DFT results

| Compound | Space group | System | Functional | Remark | Result |
|---|---|---|---|---|---|
| VPtSe4 | P2/m | - | WC | - | density of states within about 0.2 eV of the Fermi level 0.529 states/eV per atom; spin polarisation near the Fermi level 59.17 %; largest spin moment on one atom 1.400 μB |
| lithium indium silicide (Li2InSi) | P63/mmc, No. 194 | at 2 gigapascals | PW91 | doubtful | density of states within about 0.2 eV of the Fermi level 0.460 states/eV per atom |
| Hf2Nb2C3N | R3m | - | DFT-LDA | - | density of states within about 0.2 eV of the Fermi level 0.333 states/eV per atom |
| InB3N4 | Imm2 | at 3 GPa | r2SCAN+D3(BJ) | - | density of states within about 0.2 eV of the Fermi level 0.034 states/eV per atom |
| InBSb2 | R3m | - | DFT (PBE) | - | density of states within about 0.2 eV of the Fermi level 0.210 states/eV per atom; mean Fermi velocity 4.478 10⁵ m/s |
| L1₁-ordered PtCu | - | - | LDA (VWN) | - | density of states within about 0.2 eV of the Fermi level 0.442 states/eV per atom; mean Fermi velocity 7.258 10⁵ m/s |
| ScBN2 | P-6m2, No. 187 | using the AlBN2 cell parameters | rev-vdW-DF2 | - | density of states within about 0.2 eV of the Fermi level 0.461 states/eV per atom; mean Fermi velocity 2.412 10⁵ m/s |
| AgNiAl2 intermetallic | P-6m2, No. 187 | - | r2SCAN meta-GGA | doubtful | density of states within about 0.2 eV of the Fermi level 0.341 states/eV per atom |
| GeS | P63/mmc, No. 194 | - | DFT-LDA | - | density of states within about 0.2 eV of the Fermi level 0.141 states/eV per atom |
| ruthenium nickel germanide (RuNiGe) | P63/mmc, No. 194 | - | DFT (PBE) | - | density of states within about 0.2 eV of the Fermi level 0.890 states/eV per atom |
| VMoGeSi3 | Amm2, No. 38 | at 4.5 gigapascals | MS2 | - | density of states within about 0.2 eV of the Fermi level 0.352 states/eV per atom |
| nickel silicide (NiSi) | P4/mmm, No. 123 | - | DFT-LDA | - | density of states within about 0.2 eV of the Fermi level 0.396 states/eV per atom |
| lead germanide (PbGe3) | P3m1, No. 156 | using the SnGe3 cell parameters | DFT-LDA | - | density of states within about 0.2 eV of the Fermi level 0.161 states/eV per atom |
| lead ruthenium tin oxide (Pb2RuSnO6) | P4/mmm, No. 123 | - | r2SCAN meta-GGA | doubtful | density of states within about 0.2 eV of the Fermi level 0.199 states/eV per atom; largest spin moment on one atom 1.436 μB |
| cubic ReO3 | - | - | r2SCAN meta-GGA | doubtful | density of states within about 0.2 eV of the Fermi level 0.219 states/eV per atom |
| HgAlO2 | R-3m | at 8 GPa | DFT (PBE) | - | density of states within about 0.2 eV of the Fermi level 0.327 states/eV per atom; mean Fermi velocity 3.914 10⁵ m/s |
| L21 MnCo2Sb | - | - | DFT (PBE) | doubtful | density of states within about 0.2 eV of the Fermi level 0.325 states/eV per atom; spin polarisation near the Fermi level 42.17 % |
| LuFeBC | P4mm | on the lattice of ScFeBC | DFT (PBEsol) | - | density of states within about 0.2 eV of the Fermi level 0.561 states/eV per atom; spin polarisation near the Fermi level -46.76 %; largest spin moment on one atom 1.302 μB |
| Pt2PdNiSi4 | Pm | +1.5% biaxial strain in the (001) plane, other dimensions held | DFT (PBEsol) | - | density of states within about 0.2 eV of the Fermi level 0.262 states/eV per atom; energy relative to the unstrained cell 7.752 meV/atom; mean in-plane stress, positive in tension 5.764 GPa |
| Sn2Sb2O5 | P-3m1 | - | rev-vdW-DF2 | - | density of states within about 0.2 eV of the Fermi level 0.122 states/eV per atom |
| LaNiLi intermetallic | P-62m, No. 189 | -2.4% uniaxial strain parallel to [0001] | PBE+SOC | - | density of states within about 0.2 eV of the Fermi level 0.630 states/eV per atom |
| IrRhNiAl3 intermetallic | P3m1, No. 156 | - | WC | - | density of states within about 0.2 eV of the Fermi level 0.527 states/eV per atom |
| ruthenium titanium sulfide (RuTiS4) | Cmmm, No. 65 | - | SCAN | - | density of states within about 0.2 eV of the Fermi level 0.547 states/eV per atom |
| kappa-Co3AlC | Pm-3m | - | DFT (PBEsol) | doubtful: the average over energy may be far from the value at the Fermi level itself, and can even change the other way | density of states within about 0.2 eV of the Fermi level 0.523 states/eV per atom |